CoIrRuTa (space group Pmmm) by SevenNet-l3i5 (machine-learned potential) => B0 273 GPa
Hg2Zn2SeTe3 (space group P3m1) by Stillinger-Weber (force field) => B0 49 GPa
OsSi4Sb4 (space group P1) by PET-OMAD-S (machine-learned potential) => B0 85 GPa
TaGa2SbO8 (space group Cmmm) by PBEsol => B0 204 GPa
In3CuSb2S2 (space group P-4m2) by SevenNet-l3i5 (machine-learned potential) => B0 50 GPa
Y5SbP4 (space group Immm) by PBEsol => B0 85 GPa
Sr2La2O2Te3 (space group C2/m) by HSE06 => B0 37 GPa
AuK3O2 (space group Ibam) by LDA (remark: doubtful: the cell is unstable against strain in DFT) => B0 46 GPa